DFT results

Within r2SCAN meta-GGA, α-Zn2V2O7 (shear strain of +1.5% between the [010] and [100] directions) is found to have a lowest optical phonon at the zone centre (negative if imaginary) of 73.31 cm⁻¹, a mean electronic relative permittivity of 4.149 and a long-wavelength refractive index (mean over directions) of 2.037. ScSI (R-3m) was studied in TM, where its theoretical smallest direct gap equals 1.887 eV.